Compound	Space group	System	Theory	Electron affinity [eV]
Al2GaP3	Imm2, no. 44	(010)-oriented surface, 5.8 Å thick	PBEsol	5.07